[ωB97X-D3(BJ)] the product complex of the gas-phase ligand exchange Pt(acac)2 + Al(CH3)2Cl → Pt(acac)Cl + Al(acac)(CH3)2, singlet; acac: acetylacetonate: Al–O separation for the bond created by the reaction = 1.87 Å, Mayer bond index of the Al-O bond that the reaction creates = 1.25
[ωB97X-V] transition state of the gas-phase ligand exchange Ru(acac)2(CO)2 + AlH3 → RuH(acac)(CO)2 + AlH2(acac), singlet path, step 1 of 2; acac: acetylacetonate: Al–O separation for the bond created by the reaction = 1.86 Å, Mayer bond index of the Al-O bond that the reaction creates = 0.58
[ωB97X-D3(BJ)] homogeneous gas-phase protolytic reaction between Al(CH3)2(OH) and H2O producing Al(CH3)(OH)2 and CH4: new Al–O bond length in the first product = 1.70 Å, Mayer bond order (MBO) of the newly formed Al–O bond in the first product = 1.22, q_Al (Hirshfeld, product 1) = 0.66 e, length of the new hydrogen–carbon bond in the second reaction product = 1.10 Å, Mayer bond index for the H-C bond formed in the second product = 1.00
[ωB97X-D3(BJ)] intermediate of the gas-phase ligand exchange Cu(acac)2 + Al(C2H5)3 → Cu(C2H5)(acac) + Al(C2H5)2(acac), doublet, with both the old and the new bonds; acac: acetylacetonate: Al–O separation for the bond created by the reaction = 1.84 Å, Mayer bond index of the Al-O bond that the reaction creates = 0.59
[ωB97X-D3(BJ)] the product complex of the gas-phase ligand exchange Rh(acac)(cod) + AlI3 → Rh(cod)I + Al(acac)I2, singlet; acac: acetylacetonate, cod: 1,5-cyclooctadiene: Al–O separation for the bond created by the reaction = 1.81 Å, Mayer bond index of the Al-O bond that the reaction creates = 1.58